r²SCAN gives Rh₃SmO₆ (C2/m, no. 12) (temperature: 300) a lattice thermal conductivity κL in the c direction at room temperature from the phonon BTE with the r2SCAN functional of 9.26 W/m·K and a r2SCAN gain in phonon thermal conductivity at room temperature with all elements monoisotopic of 1.5 %.